* TiSc2N2 (Immm, No. 71): PET-OMat-S (machine-learned potential) incompressibility 153 GPa
* AlNi2Si (Fm-3m, No. 225): HSE incompressibility 199 GPa